First-principles data

When Li on Mg's site next to Na on Mg's site in MgO in Fm-3m (charge 0, spin 1, about C2v symmetry, nucleus: O with 6 Mg at 2.10 to 2.17 Å, 2.73 Å from the atom with the most spin, mean of 2 alike) is calculated with HSE (remark: HSE06, which gave the structure, may spread the hole too far), the ¹⁷O principal hyperfine coupling constant (smallest in magnitude) is 3.50 MHz, the ¹⁷O HFC principal value A_ii (second largest in magnitude) is 3.52 MHz, the oxygen-17 hyperfine interaction tensor eigenvalue farthest from zero is -28.9 MHz and the core-polarization contribution to the ¹⁷O isotropic hyperfine coupling constant is 9.12 MHz.
When the (Li_Zn–N_O) defect complex in InGaZnO4 in P2/m (with its cations ordered, on the O site with 2 Ga + 2 Zn neighbours at a mean 1.99 Å, net spin 1 μB at charge +3 and 2 μB at charge +2, in a metastable form at charge +2) is calculated with HISS (remark: one charge is never the lowest (negative U); from an extrapolated curve; such barriers missed their lab check, and real ones can be far lower), the classical electron capture barrier at charge +3 from the configuration coordinate diagram is 0.06 eV, the ΔE_b for e⁻ capture (Marcus), initial charge state +3 is 0.07 eV and the Marcus barrier for hole capture in charge state +2 is 0.40 eV.
When the (V_O–H_i) defect complex in θ-Al2O3 (charge 0, spin 1/2, on the O site with 3 Al at a mean 1.79 Å, about Cs symmetry, nucleus: O with 3 Al at 1.76 to 1.86 Å, 1.76 Å from the atom with the most spin, mean of 2 alike) is calculated with HSE (remark: this charge is never the stable one), the ¹⁷O principal hyperfine coupling constant (smallest in magnitude) is -42.1 MHz, the ¹⁷O HFC principal value A_ii (second largest in magnitude) is -42.5 MHz, the oxygen-17 hyperfine interaction tensor eigenvalue farthest from zero is -58.3 MHz and the core-polarization contribution to the ¹⁷O isotropic hyperfine coupling constant is 3.29 MHz.
We ran HSE on a Ru_i center in rhombohedral Bi2Te3 (remark: a lower state may be missing; a charge may not be stable; this method missed its lab check) and found that its lowest charge state that is stable is -2 e.
When a Ni_Cd center in wurtzite CdSe is calculated with r2SCAN+rVV10 with HSE06 band edges (remark: this method missed its lab check), the highest stable charge q is 1 e and the lowest charge state that is stable is 0.00 e.
We ran RPBE on a C dangling bond (three Si back bonds) near the interface of SiO2 with the polar faces of 4H-SiC (0.8 Å into the 4H-SiC from interface 2, the C face, (000-1), of 4H-SiC against SiO2, total charge 0, reaction: C-H + HCl → C-Cl + H2) (remark: one path at one site in one model; an end point may not be fully relaxed; the reactants have a lower arrangement; not checked against measurements) and found that its initial-state energy E_IS referenced to the isolated neutral passivated dangling bond and HCl(g) is 1.43 eV.
When the TS2 structure for aqueous-phase Hf–O scission of HfF3-OHf(OH)3 (a molecular model of HfO2) by the HF2⁻ anion (3 further explicit waters, etchant at 1 mol/L, a path on which the metal first binds the new group; at this point: Hf-F forms and H transfer) is calculated with ωB97M-V/SMD//B3LYP-D4, the WBI(Hf–O_leaving) is 0.48, the central Hf atomic charge (IAO) is 1.87 e, the IAO charge on the leaving O is -0.82 e and the Wiberg bond order of the Hf–F bond being formed is 0.11.
We ran DFT-LDA on polar orthorhombic (Pca21) ZrO2 with Al on 6.25% of the cation sites and H on 3.12% of the anion sites (stress-free, one quasi-random Zr30Al2O62H2 cell, single domain, axis 1 the long one and 3 along the polarization as counted from fluorite) (remark: not checked against measurements) and found that its elastic stiffness coefficient c44 (Voigt notation) is 85 GPa, its elastic stiffness coefficient c55 (Voigt notation) is 78 GPa and its elastic stiffness coefficient c66 (Voigt notation) is 118 GPa.